Calculations on the (1 0 0) surface plane of PbPd2Y2 [P4/mbm] (7.7 Å film) with rev-vdW-DF2 (remark: doubtful) yield an average DOS within approximately ±0.2 eV of the Fermi level of 0.676 states/eV per atom. With GGA-PBEsol, we obtain for Sn_{Si} in Co7Zr4Si6 [Im-3m] (8.33% Sn) an a of 7.706 Å, an average of the 10 shortest interatomic distances from the doping site of 2.712 Å and a volume change per atom of 1.944 %. With PW91, we obtain for the (110) surface of Ni2GeSi [Pmm2] (9.1 Å film) an electron work function of 4.69 eV. With PBE+D3(BJ), we obtain for W2VTaO11 [R3m] a volume per atom of 15.0 A^3/atom.